r²SCAN predicts that the (010) facet of Ag$_{2}$BaGeS$_{3}$Se (Cm) has a specific surface energy of 0.5 J/m².
r²SCAN gives Mn$_{4}$Ni$_{7}$Sn$_{6}$ (Im$\bar{3}$m) a largest atomic magnetic moment of 4.21 μB, a J$_{s}$ of 0.79 T, a magnitude of the spin polarisation of the Fermi-level density of states of 34 % and a FM stabilisation energy against the most favourable competing order of 11 meV per magnetic atom.
r2SCAN+rVV10 gives TiSnO3 (P6322) an interlayer slip barrier per unit area of 4.02 meV/Å^2 and a sliding energy barrier (higher value if there are two interlayer gaps) of 4.02 meV/Å^2.
r²SCAN predicts that GaPt$_{2}$Si (Pmn2$_{1}$) has an E$_{f}$ of -0.7 eV/atom.
r²SCAN predicts that Ag3Al2V3O12 (Ia-3d) has an E$_{f}$ of -2.2 eV/atom.
r²SCAN predicts that H$_{i}$ in In$_{2}$ScTe$_{4}$ (Cmmm) has a single-atom hydrogen binding energy in the host of -0.43 eV, a relaxation volume of one H interstitial of 9.3 Å³ and a Δμ$_{tot}$ of the cell upon incorporation of a single H atom of 0.00 μB.
r²SCAN gives LiRh5In4 (C2/m) a net magnetization of 0.0 Bohr magnetons per atom.
HSE06 predicts that NaSr4SnSe2S2 (P2/c) has a calculated E$_{gap}$ of 1.9 eV.
HSE06 gives AgLuS$_{2}$ (R$\bar{3}$m) an E$_{compound}$ − E$_{competing}$ phases of 10 meV atom⁻¹.
r²SCAN gives C$_{2}$CuS$_{2}$Ta$_{3}$ (R$\bar{3}$m) a net magnetization of 0.0 Bohr magnetons per atom.
r²SCAN gives the (101) facet of Li$_{2}$C$_{2}$ (dilithium acetylide) (Cmce) a specific surface energy of 0.5 J/m².
Experimentally, CuAlO2 (R-3m) has a density of 5.104 g/cm³ (rhombohedral, X-ray). HSEsol predicts that 3R-copper aluminum dioxide has a calculated smallest direct gap of 3.90 eV, a crystallographic density D$_{x}$ of 5.23 g/cm^3 and an E$_{compound}$ − E$_{competing}$ phases of -37 meV atom⁻¹.
r²SCAN predicts that ReW (Amm2) has a net magnetization of 0.0 Bohr magnetons per atom.
r²SCAN predicts that LiNiAlBr6 (P-1) has a V/N of 30 A^3/atom.
r²SCAN gives HfTiO$_{4}$ (hafnium titanate) (C2/c) a stabilization energy due to electron self-trapping of 0.54 eV, a self-trapped electron level depth of 1.35 eV and a self-trapping energy of a metal- or metalloid-centered electron polaron of 0.54 eV.
PBEsol predicts that Pt6Al3Ge2Si (P21) has a crystallographic density D$_{x}$ of 12.63 g/cm^3, an E$_{compound}$ − E$_{competing}$ phases of 35 meV atom⁻¹ and a Fermi-level density of states of 0.25 per eV per atom.